GFN1-xTB (tight binding) run on GeSi4C2 [#160], +0.5% biaxial strain in the (0001) plane finished: density of states within about 0.4 eV of the Fermi level = 0.170 states/eV per atom
DFT (PBEsol) run on barium indium oxide Ba2InO4 [#139] finished: bulk modulus = 94 GPa